{"formula": "α-cristobalite SiO2(101) with 4.9 Si-CH3 per nm² and adsorbed Mo(CO)6", "case": "associative (non-dissociative) adsorption at 0.61 nm⁻²", "xc": "RPA@PBEsol//r²SCAN+rVV10", "remark": "not checked against measurements", "energy of adsorption, negative when adsorption is favorable [eV]": -0.27}
{"formula": "a shorted capacitor of wurtzite Al0.67Sc0.33N (0001) on Pt(111) and under W-ended WN(0001)", "case": "8 cation planes thick, ordered alloy with zigzag chains of the rarer cation, fcc Pt and NiAs-type WN strained to fit the film, abrupt single-domain model, polarized away from the top interface", "xc": "LDA on r²SCAN+rVV10 geometries", "remark": "the same calculation in HSE06 missed its lab check", "conduction-band offset from the electrode Fermi level (P away from the interface) [eV]": 0.53, "conduction-band offset from the electrode Fermi level (P toward the interface) [eV]": 1.86, "Φp (P pointing away from the interface) [eV]": 2.35, "hole SBH at the interface on the head side of the polarization vector [eV]": 1.01}
{"formula": "monoclinic ZrO2", "sg": "P21/c", "case": "C on O's site next to Ga on Zr's site, charge +1, on the O site with 3 Zr at 2.05 to 2.16 Å", "xc": "r²SCAN", "remark": "such values missed their lab check", "O 1s binding energy shift from the defect-free crystal in the initial-state approximation, for one atom 2.0 Å from the defect centre (lower value of 2 site types at this distance) [eV]": 0.89, "initial-state O 1s core-level binding energy shift relative to the pristine crystal for an atom 2.0 Å from the defect center (higher value of 2 inequivalent site types at that distance) [eV]": 1.23, "O 1s binding energy shift relative to defect-free bulk in the initial-state approximation (single atom 2.2 Å from the defect centre) [eV]": 0.35, "O 1s binding energy shift relative to defect-free bulk in the initial-state approximation (single atom 2.5 Å from the defect centre) [eV]": 0.27, "O 1s binding energy shift relative to defect-free bulk in the initial-state approximation (single atom 2.9 Å from the defect centre) [eV]": 0.24, "O 1s binding energy shift from the defect-free crystal in the initial-state approximation, for one atom 3.1 Å from the defect centre (lower value of 2 site types at this distance) [eV]": 0.20}
{"formula": "reaction AlH(CH3)2* → AlH(CH3)* + CH3* on Al-terminated RuAl(100) precovered with 1.9 dmbd per nm²", "case": "1.61 nm² cell, dmbd: 2,3-dimethylbutadiene", "xc": "r²SCAN+rVV10//rev-vdW-DF2", "remark": "this method puts whole depositions too far uphill; the program warned about an electronic state", "ΔE_rxn (species adsorbed separately) [eV]": 0.09}
{"formula": "Al(CH3CH(CH2)CH3)Br2 adsorbed on Al-terminated D023-ZrAl3(110)", "xc": "detailed balance with unit sticking on RPBE//rev-vdW-DF2", "remark": "the same calculation in rev-vdW-DF2 missed its lab check on binding energies", "log₁₀ of the desorption rate coefficient in s⁻¹ at 200 °C": 8.2, "log₁₀ of the desorption rate coefficient in s⁻¹ at 300 °C": 9.9, "log₁₀ of the desorption rate coefficient in s⁻¹ at 400 °C": 11.0}
{"formula": "Ti diffusion within the Σ5 symmetric tilt grain boundary with (310) boundary plane and [001] tilt axis in fcc Al", "xc": "r²SCAN", "remark": "this method missed its lab check", "energy of substitutional Ti relative to the lowest-energy Ti configuration there [eV]": 0.00, "E(Ti_Al + V_Al pair) − E(most stable Ti state there) [eV]": 0.59, "relative energy of the Ti interstitial or interstitialcy, referenced to the most stable Ti state there [eV]": 0.44}
{"formula": "vacant O site in amorphous In–Ga oxide (In:Ga = 1:2)", "case": "180-atom supercell, sample 4", "xc": "HISS", "remark": "a learned potential made the glass; not checked against measurements", "E_CBM − ε(+2/0), each charge state in its own ground-state site [eV]": 0.08}
{"formula": "(100) surface of TiN, initially bare, with 5.6 hydrogen atoms added per square nanometer", "case": "recoil ejection of TiH from the surface, outward-normal kick to TiH (4× Ti-N, 1× Ti-H surface bonds, Ti at −2.19 Å relative to the highest atom), 0.71 nm² cell area, 0 K, one trajectory, 8.847 eV recoil", "xc": "r²SCAN molecular dynamics", "kinetic energy of the TiH centre-of-mass motion normal to the surface after 102.74 fs [eV]": 0.93, "kinetic energy of the TiH centre-of-mass motion normal to the surface after 131.24 fs [eV]": 0.72}
{"formula": "SiO2 on Si0.75Ge0.25(001) strained to Si", "case": "Si dangling bond (backed by two Si and one Ge, a model of the Pb1 centre) with added Cl near the interface, 1.0 Å into the Si0.75Ge0.25 from interface 1", "xc": "HISS", "remark": "one site in one model; the site was built around H, so may be tight; a lower structure may be missing; its depth differs with its charge; not checked against measurements", "reaction energy ΔE of passivation by atom exchange with Cl2 molecules, for a Fermi level in the middle of the Si0.75Ge0.25 band gap (ΔE < 0 if exothermic) [eV]": -1.89, "ΔEr of passivation by HCl releasing 1/2 H2 (ΔEr < 0 exothermic), EF = midgap of Si0.75Ge0.25 [eV]": -0.87}
{"formula": "a-InGaO (In:Ga = 2:1)", "case": "O atom (bonded to 4 In; 2.99 Å from the defect) at an O vacancy (charge +2; the missing O was bonded to 2 In and 1 Ga; nearest metals Ga at 1.9 Å, In at 2.5 Å, In at 2.8 Å, In at 3.2 Å and In at 3.6 Å)", "xc": "HSE06 on r²SCAN geometries", "remark": "such values missed their lab check; a learned potential made the glass; includes a lasting rearrangement of the glass", "¹⁷O QCC (C_Q) [MHz]": -1.76}
{"formula": "β-Ga2O3", "case": "vanadium substitutional on Ga, charge 0, spin 1, on the Ga site with 6 O at a mean 2.00 Å, about Cs symmetry, nucleus: V with 6 O at 1.95 to 2.09 Å, part of the defect and with the most spin", "xc": "HSE06", "remark": "transition-metal guests' couplings missed their lab check; the orbital term is left out, and may be large", "⁵¹V HFC tensor eigenvalue with the smallest absolute value [MHz]": -59.9, "middle ⁵¹V HFC tensor eigenvalue (sorted by absolute value) [MHz]": -143, "strongest principal component of the vanadium-51 hyperfine coupling [MHz]": -174, "core-polarization contribution to the isotropic ⁵¹V hyperfine coupling constant [MHz]": -239}
{"formula": "V_O defect in the interface region of SiO2 on Si(110)", "case": "2.6 Å into the amorphous SiO2 from interface 1, total charge 0, reaction: Si-Si + H2 → Si-H + H-Si", "xc": "r²SCAN", "remark": "one path at one site in one model; may include a change elsewhere in the stack; not checked against measurements", "ΔEIS vs. neutral site + H2(g) [eV]": 0.03, "energy of the transition state with respect to the neutral site plus free H2 [eV]": 2.19, "EFS relative to neutral site + H2(g) [eV]": -0.74}
{"formula": "a-HfO2 functionalized with OH at 6.7 groups/nm²", "case": "Cl atom (bonded to Hf of the surface) of reacted SiH3Cl (split into SiH3 (on O) and Cl (on Hf)), adsorption density 0.84 nm⁻²", "xc": "r²SCAN ΔSCF on r²SCAN+rVV10 geometries", "remark": "not checked against measurements; one small patch, and a learned potential made the glass; other products may be lower", "Cl 2p3/2 binding energy shift relative to Cl bonded to Si in gas-phase SiH3Cl [eV]": -3.47, "initial-state component of the Cl 2p3/2 binding energy shift with respect to Cl bound to Si in gaseous SiH3Cl [eV]": -1.88, "final-state relaxation contribution to the Cl 2p3/2 chemical shift from chlorine bonded to silicon in the free SiH3Cl molecule [eV]": -1.59}
{"formula": "Mn substituting for Co at the Σ3 (112)[1-10] symmetric tilt grain boundary of fluorite CoSi2", "case": "solute coverage of 0.96 nm⁻²", "xc": "RPBE", "remark": "not checked against measurements", "segregation energy relative to the equivalent site in bulk CoSi2 (negative if bound), most stable site [eV]": -0.61}
{"formula": "a single N adatom on Ta(100)", "xc": "transition-state theory on r²SCAN+rVV10", "remark": "this method missed its lab check on barriers", "hopping rate per path in the easiest direction at 25 °C [s⁻¹]": 6.3e-14, "hopping rate per path in the easiest direction at 100 °C [s⁻¹]": 1.1e-08, "hopping rate per path in the easiest direction at 250 °C [s⁻¹]": 0.011, "hopping rate per path in the easiest direction at 400 °C [s⁻¹]": 23}
{"formula": "wurtzite GaN", "sg": "P6_3mc, #186", "case": "Mn substitutional on Ga adjacent to an O substitutional on N, spin-5/2 center with charge 0, near-Cs symmetry", "xc": "DD-PBE0 on HSE06 geometries", "net spin magnetization summed over all Ga sites [electrons]": 0.10, "net spin magnetization summed over all Mn sites [electrons]": 4.55, "net spin magnetization summed over all N sites [electrons]": 0.28, "net spin magnetization summed over all O sites [electrons]": 0.07}
{"formula": "CO2(a) → CO(a) + O(a) on the Ir(211) surface with a preadsorbed oxygen density of 5.5 atoms/nm²", "case": "A = 1.09 nm²", "xc": "optB88-vdW//rev-vdW-DF2", "remark": "not checked against measurements", "ΔE_rxn (species adsorbed separately) [eV]": 0.05}
{"formula": "interstitial H near the interface of HfO2 on In-terminated InAs(001)", "case": "4.7 Å into the amorphous HfO2 from interface 2, the lower cation-terminated (001) face of InAs against HfO2, bonded to 1 O at charge +1, bonded to 2 Hf at charge -1", "xc": "r²SCAN", "remark": "one site in one model; the same calculation in HSE06 missed its lab check", "U_eff = E(q+1) + E(q−1) − 2E(q) at q = 0 [eV]": -3.10}
{"formula": "unpassivated (001) face of β-Mo2N", "case": "ordered monolayer of the thiol C12H26S (R-SH → RS* + ½ H2, R = dodecyl)", "xc": "r²SCAN+rVV10 on rev-vdW-DF2 geometries", "remark": "not checked against measurements; r2SCAN+rVV10's magnetism here may be an artefact; the uncoated surface has a lower, rebuilt form; a small difference, which magnifies errors", "reaction energy ΔEr per molecule inserted into the monolayer (from 3.69 to 5.54 molecules/nm², negative if downhill) [eV]": -2.9}
{"formula": "Si–N bond cleavage in Si(CH3)(OH)2-NHSiH3 (a cluster model of SiCN) by H2F3⁻ in aqueous solution", "case": "plus 3 explicit H2O, etchant conc. 1 M, proceeding associatively", "xc": "ωB97M-V/SMD//B3LYP-D4", "remark": "this method missed its lab check; ωB97M-V's Si-N barriers are far below those from measured etch rates", "gas-phase electronic energy term in the Gibbs free energy barrier ΔG‡ at 25 °C [kJ/mol]": -48.7, "implicit solvation contribution to the free energy barrier at 25 °C [kJ/mol]": 23.1, "zero-point component ΔE_ZPE of the Gibbs activation energy at 25 °C [kJ/mol]": 18.8, "thermal correction to ΔH‡ at 25 °C (ZPE not included) [kJ/mol]": -1.1, "−TΔS contribution to ΔG‡ at 25 °C [kJ/mol]": 59.8}
{"formula": "Sn–O bond cleavage in Sn(OH)3-OSn(OH)3 (a cluster model of SnO2) by HF2⁻ in aqueous solution", "case": "pathway with the entering group first bound to the metal, at 1 M etchant with 4 more explicit waters", "xc": "ωB97M-V/SMD//B3LYP-D4", "remark": "this method missed its lab check; includes the metal's uptake of water; the metal may hold too few waters; forms with a further bridge, which can be much lower, were left out", "electronic energy of the product complex relative to the isolated reactants [kJ/mol]": -219.7}
{"formula": "Cl diffusion along the Σ17 (530)[001] symmetric tilt grain boundary in bcc Mo", "xc": "r²SCAN", "remark": "this method missed its lab check", "solute segregation energy from the preferred site in bulk molybdenum (negative for binding) [eV]": -2.04}
{"formula": "cubic GaAs", "case": "Zr substitutional on Ga, uncharged, spin magnetic moment 1 μB", "xc": "r²SCAN + T-matrix and Boltzmann transport", "remark": "this method missed its lab check; leaves out scattering by the defect's spin or reorientation", "lattice heat conductivity for 1 × 10¹⁷ defects per cubic centimetre at 300 K [W m-1 K-1]": 41.9, "lattice thermal conductivity κL (300 K, 1e18 defects/cm³) [W m-1 K-1]": 39.2, "κL at 300 K with 1 × 10¹⁹ defects/cm³ [W m-1 K-1]": 30.6, "phonon thermal conductivity at 300 K and a defect density of 1 × 10²⁰ cm⁻³ [W m-1 K-1]": 16.0, "lattice thermal conductivity at 300 K for a defect concentration of 1 × 10²¹ cm⁻³ [W m-1 K-1]": 5.73}
{"formula": "C2/m β-Ga2O3 with 5.56% I-for-O substitution (3.2×10²¹ dopants per cm³)", "case": "supercell with periodic neutral dopants, site neighbouring 3 Ga with 1 at tetrahedral sites, lattice constants from r2SCAN for the undoped host, no spin-orbit", "xc": "TASK on r²SCAN geometries", "remark": "not checked against measurements", "number of free electrons per dopant atom": 1}
{"formula": "interstitial H near the GeO2/Ge(001) interface", "case": "site in a-GeO2 at 0.3 Å from interface no. 1, bound to 1 O in the +1 state and to 1 Ge in the -1 state", "xc": "HSE06", "remark": "one site in one model; shallow levels aren't counted; includes a wider rearrangement of the stack", "thermodynamically stable charge state with the Fermi level at the Ge valence band maximum [e]": 1, "equilibrium defect charge for the Fermi level at EC of Ge [e]": -1}
{"formula": "HfZrO4", "sg": "Pc, #7", "case": "Sc substitutional on Hf adjacent to an Y substitutional on Zr, polar orthorhombic phase, Hf and Zr in alternate (001) planes, charge -1, spin 1/2, about C1 symmetry, nucleus: O with 1 Hf at 2.04 Å, 1 Sc at 2.16 Å and 1 Zr at 2.16 Å, 2.73 Å from the atom with the most spin", "xc": "r²SCAN on HSE06 geometries", "remark": "this charge is never the stable one", "Voronoi spin population of the atom [electrons]": 0.064}
{"formula": "Si:Pb (Fd-3m, [Pb] = 3.9×10²⁰ cm⁻³, 0.781% of Si sites)", "case": "neutral dopants in a periodic supercell, undoped r2SCAN lattice parameters, without SOC", "xc": "TASK on r²SCAN geometries", "remark": "not checked against measurements", "free carriers per dopant in the host bands": 0.00}
{"formula": "cleavage of Si2Cl6* into SiCl2SiCl3* and Cl* on NiSi(111) with Ni/Si termination and 1.9 preadsorbed Cp per nm²", "case": "A = 1.54 nm²", "xc": "RPBE//rev-vdW-DF2", "apparent activation energy relative to the gas-phase reactant [eV]": 1.51}
{"formula": "an O vacancy near the interface of Hf0.5Zr0.5O2/SiO2 on Si(001)", "case": "0.9 Å into the amorphous SiO2 from interface 2, the first interface of SiO2 with Hf0.5Zr0.5O2, at a site bonded to 1 Si + 1 Zr, Fermi level at the VBM of Si, against O2 molecules", "xc": "HSE06", "remark": "one site in one model; includes a wider rearrangement of the stack; not checked against measurements", "formation energy for a defect charge of +2 [eV]": 2.35}
{"formula": "amorphous In-Zn oxide (In:Zn = 1:5)", "case": "Zn atom (bonded to 4 O; 3.47 Å from the defect) at interstitial H (charge -1; as H on metal; nearest metals Zn at 1.6 Å, Zn at 1.6 Å, Zn at 2.6 Å, Zn at 2.7 Å and Zn at 2.9 Å)", "xc": "HSE06 on r²SCAN geometries", "remark": "such values missed their lab check; a learned potential made the glass; the structure isn't a minimum in HSE06; usually not the lowest form at this charge; includes a lasting rearrangement of the glass", "⁶⁷Zn NQCC (C_Q) [MHz]": 23.1}
{"formula": "In-Ga-Zn oxide (amorphous, 3:2:1 metal atomic ratio)", "case": "O atom (bonded to 2 In and 1 Ga at 1.83 to 2.13 Å), non-defective cell, melt-quench realization 7", "xc": "r²SCAN with semicore states", "remark": "such values missed their lab check; a learned potential made the glass", "¹⁷O QCC (C_Q) [MHz]": 5.20}
{"formula": "bare (0001)-oriented ruthenium surface", "case": "N atom (bonded to 2 C and Zr, and to Ru of the surface; one of 2 alike) of intact adsorbed ZrCp(NMe2)3, adsorption density 0.99 nm⁻²", "xc": "RPBE ΔSCF on r²SCAN+rVV10 geometries", "remark": "not checked against measurements; partly dissociated, with a bond stretched by over 18%", "core-level N 1s binding-energy shift (relative to N bonded to 2 C and Zr in gaseous ZrCp(NMe2)3, a mean over 3 such atoms, after adding the adsorbate-free surface's work function) [eV]": 0.75}